Simulation summary

gaseous RhCp2, name: bis(cyclopentadienyl)rhodium; G0W0@ωB97X-D3(BJ)//ωB97X-D3(BJ) (remark: not checked against measurements); binding energy of occupied level 7 (counted from the highest, with levels of like energy grouped): 9.7 eV; binding energy of occupied level 8 (counted from the highest, with levels of like energy grouped): 10.3 eV; binding energy of occupied level 9 (counted from the highest, with levels of like energy grouped): 10.7 eV; binding energy of occupied level 10 (counted from the highest, with levels of like energy grouped): 12.3 eV; binding energy of occupied level 11 (counted from the highest, with levels of like energy grouped): 12.7 eV; binding energy of occupied level 12 (counted from the highest, with levels of like energy grouped): 13.0 eV
gaseous IO, name: iodine monoxide; G0W0@ωB97X-D3(BJ)//ωB97X-D3(BJ) (remark: not checked against measurements); binding energy of occupied level 7 (counted from the highest, with levels of like energy grouped): 13.9 eV; binding energy of occupied level 8 (counted from the highest, with levels of like energy grouped): 14.4 eV; binding energy of occupied level 9 (counted from the highest, with levels of like energy grouped): 21.2 eV; binding energy of occupied level 10 (counted from the highest, with levels of like energy grouped): 21.9 eV; binding energy of occupied level 11 (counted from the highest, with levels of like energy grouped): 29.4 eV; binding energy of occupied level 12 (counted from the highest, with levels of like energy grouped): 30.8 eV
gaseous Zr(OMe)2, name: dimethoxozirconium; G0W0@ωB97X-D3(BJ)//ωB97X-D3(BJ) (remark: not checked against measurements; a ground state's spin is unsure; spin-contaminated); binding energy of occupied level 7 (counted from the highest, with levels of like energy grouped): 15.8 eV; binding energy of occupied level 8 (counted from the highest, with levels of like energy grouped): 22.0 eV; binding energy of occupied level 9 (counted from the highest, with levels of like energy grouped): 30.0 eV; binding energy of occupied level 10 (counted from the highest, with levels of like energy grouped): 36.8 eV; binding energy of occupied level 11 (counted from the highest, with levels of like energy grouped): 37.2 eV
gaseous MoCp2(NH2)2, name: diamidobis(cyclopentadienyl)molybdenum; G0W0@ωB97X-D3(BJ)//ωB97X-D3(BJ) (remark: not checked against measurements); binding energy of occupied level 7 (counted from the highest, with levels of like energy grouped): 11.1 eV; binding energy of occupied level 8 (counted from the highest, with levels of like energy grouped): 12.6 eV; binding energy of occupied level 9 (counted from the highest, with levels of like energy grouped): 13.1 eV; binding energy of occupied level 10 (counted from the highest, with levels of like energy grouped): 13.3 eV; binding energy of occupied level 11 (counted from the highest, with levels of like energy grouped): 13.6 eV; binding energy of occupied level 12 (counted from the highest, with levels of like energy grouped): 13.9 eV
gaseous Zr(MeCp)(OMe), name: methoxo(methylcyclopentadienyl)zirconium; G0W0@ωB97X-D3(BJ)//ωB97X-D3(BJ) (remark: not checked against measurements); binding energy of occupied level 7 (counted from the highest, with levels of like energy grouped): 12.7 eV; binding energy of occupied level 8 (counted from the highest, with levels of like energy grouped): 13.5 eV; binding energy of occupied level 9 (counted from the highest, with levels of like energy grouped): 14.5 eV; binding energy of occupied level 10 (counted from the highest, with levels of like energy grouped): 14.6 eV; binding energy of occupied level 11 (counted from the highest, with levels of like energy grouped): 14.9 eV; binding energy of occupied level 12 (counted from the highest, with levels of like energy grouped): 14.9 eV
gaseous Ni(OH)(dmap), name: (1-dimethylamino-2-propoxo)(hydroxo)nickel; G0W0@ωB97X-D3(BJ)//ωB97X-D3(BJ) (remark: not checked against measurements); binding energy of occupied level 7 (counted from the highest, with levels of like energy grouped): 10.1 eV; binding energy of occupied level 8 (counted from the highest, with levels of like energy grouped): 10.2 eV; binding energy of occupied level 9 (counted from the highest, with levels of like energy grouped): 10.3 eV; binding energy of occupied level 10 (counted from the highest, with levels of like energy grouped): 10.3 eV; binding energy of occupied level 11 (counted from the highest, with levels of like energy grouped): 10.5 eV; binding energy of occupied level 12 (counted from the highest, with levels of like energy grouped): 11.2 eV
gaseous GaH(NH2), name: amidohydridogallium; G0W0@ωB97X-D3(BJ)//ωB97X-D3(BJ) (remark: not checked against measurements); binding energy of occupied level 7 (counted from the highest, with levels of like energy grouped): 16.4 eV; binding energy of occupied level 8 (counted from the highest, with levels of like energy grouped): 25.4 eV; binding energy of occupied level 9 (counted from the highest, with levels of like energy grouped): 26.2 eV; binding energy of occupied level 10 (counted from the highest, with levels of like energy grouped): 26.8 eV
gaseous HfF2, name: hafnium difluoride; G0W0@ωB97X-D3(BJ)//ωB97X-D3(BJ) (remark: not checked against measurements; the spin-orbit correction may lower a closed shell slightly too much); binding energy of occupied level 7 (counted from the highest, with levels of like energy grouped): 36.2 eV
gaseous WI3, name: tungsten triiodide; G0W0@ωB97X-D3(BJ)//ωB97X-D3(BJ) (remark: not checked against measurements); binding energy of occupied level 7 (counted from the highest, with levels of like energy grouped): 11.1 eV; binding energy of occupied level 8 (counted from the highest, with levels of like energy grouped): 11.4 eV; binding energy of occupied level 9 (counted from the highest, with levels of like energy grouped): 11.8 eV; binding energy of occupied level 10 (counted from the highest, with levels of like energy grouped): 12.4 eV; binding energy of occupied level 11 (counted from the highest, with levels of like energy grouped): 12.7 eV; binding energy of occupied level 12 (counted from the highest, with levels of like energy grouped): 21.2 eV
gaseous GeMe(NH2)3, name: triamino(methyl)germane; G0W0@ωB97X-D3(BJ)//ωB97X-D3(BJ); binding energy of occupied level 7 (counted from the highest, with levels of like energy grouped): 14.3 eV; binding energy of occupied level 8 (counted from the highest, with levels of like energy grouped): 14.5 eV; binding energy of occupied level 9 (counted from the highest, with levels of like energy grouped): 16.0 eV; binding energy of occupied level 10 (counted from the highest, with levels of like energy grouped): 16.4 eV; binding energy of occupied level 11 (counted from the highest, with levels of like energy grouped): 17.5 eV
gaseous SiF(OH)3, name: fluorotrihydroxysilane; G0W0@ωB97X-D3(BJ)//ωB97X-D3(BJ); binding energy of occupied level 7 (counted from the highest, with levels of like energy grouped): 16.2 eV; binding energy of occupied level 8 (counted from the highest, with levels of like energy grouped): 17.6 eV; binding energy of occupied level 9 (counted from the highest, with levels of like energy grouped): 18.7 eV
gaseous Nb(OMe)3, name: trimethoxoniobium; G0W0@ωB97X-D3(BJ)//ωB97X-D3(BJ) (remark: not checked against measurements); binding energy of occupied level 7 (counted from the highest, with levels of like energy grouped): 22.1 eV; binding energy of occupied level 8 (counted from the highest, with levels of like energy grouped): 30.2 eV
gaseous GeCp2, name: bis(cyclopentadienyl)germanium; G0W0@ωB97X-D3(BJ)//ωB97X-D3(BJ); binding energy of occupied level 7 (counted from the highest, with levels of like energy grouped): 13.5 eV; binding energy of occupied level 8 (counted from the highest, with levels of like energy grouped): 13.5 eV; binding energy of occupied level 9 (counted from the highest, with levels of like energy grouped): 16.1 eV; binding energy of occupied level 10 (counted from the highest, with levels of like energy grouped): 17.3 eV; binding energy of occupied level 11 (counted from the highest, with levels of like energy grouped): 17.8 eV
gaseous NbCl5(NMe3), name: pentachloro(trimethylamine)niobium; G0W0@ωB97X-D3(BJ)//ωB97X-D3(BJ) (remark: not checked against measurements); binding energy of occupied level 7 (counted from the highest, with levels of like energy grouped): 13.6 eV; binding energy of occupied level 8 (counted from the highest, with levels of like energy grouped): 13.7 eV; binding energy of occupied level 9 (counted from the highest, with levels of like energy grouped): 13.9 eV; binding energy of occupied level 10 (counted from the highest, with levels of like energy grouped): 13.9 eV; binding energy of occupied level 11 (counted from the highest, with levels of like energy grouped): 14.0 eV; binding energy of occupied level 12 (counted from the highest, with levels of like energy grouped): 15.0 eV
gaseous N2F2, name: difluorodiazene; G0W0@ωB97X-D3(BJ)//ωB97X-D3(BJ) (remark: not checked against measurements); binding energy of occupied level 7 (counted from the highest, with levels of like energy grouped): 21.2 eV; binding energy of occupied level 8 (counted from the highest, with levels of like energy grouped): 23.3 eV; binding energy of occupied level 9 (counted from the highest, with levels of like energy grouped): 33.2 eV; binding energy of occupied level 10 (counted from the highest, with levels of like energy grouped): 39.3 eV; binding energy of occupied level 11 (counted from the highest, with levels of like energy grouped): 40.9 eV
gaseous WF5(OiPr), name: pentafluoro(isopropoxo)tungsten; G0W0@ωB97X-D3(BJ)//ωB97X-D3(BJ) (remark: not checked against measurements); binding energy of occupied level 7 (counted from the highest, with levels of like energy grouped): 14.8 eV; binding energy of occupied level 8 (counted from the highest, with levels of like energy grouped): 15.2 eV; binding energy of occupied level 9 (counted from the highest, with levels of like energy grouped): 15.6 eV; binding energy of occupied level 10 (counted from the highest, with levels of like energy grouped): 16.1 eV; binding energy of occupied level 11 (counted from the highest, with levels of like energy grouped): 16.2 eV; binding energy of occupied level 12 (counted from the highest, with levels of like energy grouped): 16.7 eV